At the r²SCAN level, Bi3In13 (Amm2, no. 38) shows an electronic DOS in a window of about ±0.4 eV centered on the Fermi energy of 0.458 states/eV per atom. At the optPBE-vdW level, Ti substituting for Nb in NbCuIn2 (P4/mmm) (1 in 8) shows an electronic DOS in a window of about ±0.4 eV centered on the Fermi energy of 0.350 states/eV per atom. According to vdW-DF-cx, Ni substituting for Cr in A15 Cr3Rh (Pm-3n) (1 in 24) has an electronic DOS in a window of about ±0.4 eV centered on the Fermi energy of 1.321 states/eV per atom. According to HSE03, Al(Ga) in GaNiRu2Sc4 (R-3m, no. 166) (sublattice concentration 1/4) has an electronic DOS in a window of about ±0.4 eV centered on the Fermi energy of 0.410 states/eV per atom. At the BEEF-vdW level, neutral Ti(Si) (next to 2 Ir and 7 Ti) in Ir2Ti3Si3 (Cmcm, no. 63) (48 atoms per supercell) shows an electronic DOS in a window of about ±0.4 eV centered on the Fermi energy of 0.681 states/eV per atom. At the HISS level, neutral Va(Ga) (site 2 of 4) in Ga9In2Ag (P4/mmm, no. 123) (24 atoms per supercell) shows an electronic DOS in a window of about ±0.4 eV centered on the Fermi energy of 0.335 states/eV per atom. At the HSE06 level, a neutral W-on-Hf antisite (site 2 of 3) in Hf3W3C4Si2 (P3m1) (48-atom cell) (remark: doubtful: the cells may differ in a second way, such as a distortion that only some of them made, so their differences needn't come from the stated change) shows an electronic DOS in a window of about ±0.4 eV centered on the Fermi energy of 0.295 states/eV per atom. At the HSEsol level, Ge(Si) (6-fold site) in Ni12Zr2Si7 (P-3, no. 147) (sublattice concentration 1/14) shows an electronic DOS in a window of about ±0.4 eV centered on the Fermi energy of 0.337 states/eV per atom. At the PBEsol level, Nb substituting for Ti in V2Ti2O7 (C2/m) (1 in 6) shows an electronic DOS in a window of about ±0.4 eV centered on the Fermi energy of 0.488 states/eV per atom, a spin polarization near the Fermi level of 85.42 %, a total spin moment ms of the cell of 13 μ_B and a highest spin moment of any atom of 1.630 μ_B. According to r²SCAN, Sn(Pt) in In2Pt (Fm-3m, no. 225) (with 6.25% tin) (remark: doubtful) has an electronic DOS in a window of about ±0.4 eV centered on the Fermi energy of 0.336 states/eV per atom. At the PBEsol level, Mo substituting for Mn in Mn2Pd6Sn (P-1) (1 in 8) shows an electronic DOS in a window of about ±0.4 eV centered on the Fermi energy of 0.592 states/eV per atom, a spin polarization near the Fermi level of 0.86 %, a total spin moment ms of the cell of 3.521 μ_B and a highest spin moment of any atom of 3.803 μ_B. At the PBEsol level, Pd2Ni2Pt4Mg (Imm2, no. 44) shows an electronic DOS in a window of about ±0.4 eV centered on the Fermi energy of 1.249 states/eV per atom, a spin polarization near the Fermi level of -16.76 %, a G_VRH of 83.40 GPa, a Hill-averaged Young's modulus of 220.9 GPa, a frequency of the highest optical mode at Γ in the computed cell of 328.3 cm-1 and a highest spin moment of any atom of 0.424 μ_B.